Ce3GeSi5 (#189) by PBE -> calculated band-gap energy 0.00 eV